At the PBEsol on r²SCAN+rVV10 geometries level, a free-standing (111) film of 6 cation layers cut from polar orthorhombic (Pca21) HfO2 (polar axis c, with 1 × (OH⁻ added on the positive face and H⁺ added on the negative face), doped with 1 Al for Hf and 1 interstitial H per 45 Å² cell, dopants in the middle layers) (remark: not checked against measurements) shows a dissolution energy of aluminium from α-alumina and H2O, with monoclinic HfO2 as by-product of 0.943 eV per Al.
According to r²SCAN+rVV10, a free-standing ZrO2 slab (parent phase: polar orthorhombic Pca21, orientation: (100), cation layers: 6) (polar axis c, 1×2 cell, bare, doped with 1 Al for Zr and 1 F for O per 51 Å² cell, dopants in the middle layers) (remark: not checked against measurements; the doped film is only metastable) has an incorporation energy per incorporated Al, from α-Al2O3 plus HF, with m-ZrO2 and H2O as by-products of -0.111 eV per Al and an absolute change in vacuum-level offset upon doping of 0.05 eV.